{"formula": "gas-phase reaction ZnCl(NH2) → ZnCl + NH2", "xc": "PBE0-D3(BJ)", "reactant Zn-N distance to the leaving group [Å]": 1.801, "total WMBO to the leaving ligand": 0.59, "k_rel (relaxed force constant) of the bond undergoing dissociation [N/m]": 307, "Bader fragment charge of the leaving ligand before dissociation [e]": -0.49, "electronic bond dissociation energy without fragment relaxation [kJ mol⁻¹]": 346}
{"formula": "gas-phase reaction ZnMe(NEt2) → ZnMe + NEt2", "xc": "PBE0-D3(BJ)", "reactant Zn-N distance to the leaving group [Å]": 1.816, "total WMBO to the leaving ligand": 0.47, "k_rel (relaxed force constant) of the bond undergoing dissociation [N/m]": 328, "Bader fragment charge of the leaving ligand before dissociation [e]": -0.55, "electronic bond dissociation energy without fragment relaxation [kJ mol⁻¹]": 299}
{"formula": "gas-phase reaction ZnCl2(py) → ZnCl2 + pyridine", "case": "py: pyridine", "xc": "PBE0-D3(BJ)", "reactant Zn-N distance to the leaving group [Å]": 2.062, "total WMBO to the leaving ligand": 0.20, "k_rel (relaxed force constant) of the bond undergoing dissociation [N/m]": 101, "Bader fragment charge of the leaving ligand before dissociation [e]": 0.13, "electronic bond dissociation energy without fragment relaxation [kJ mol⁻¹]": 147}
{"formula": "gas-phase reaction Zn(triaz)2 → Zn(triaz) + triaz", "case": "triaz: 1,3-diisopropyltriazenido", "xc": "PBE0-D3(BJ)", "reactant Zn-N distance to the leaving group [Å]": 2.030, "total WMBO to the leaving ligand": 0.53, "Bader fragment charge of the leaving ligand before dissociation [e]": -0.59, "electronic bond dissociation energy without fragment relaxation [kJ mol⁻¹]": 389}